Simulation summary

Pb3SeTe2 (space group Immm), (001) in-plane biaxial strain of +2% by SevenNet-l3i5 (machine-learned potential) → energy relative to the unstrained cell 5.850 meV/atom, mean in-plane stress, positive in tension 1.365 GPa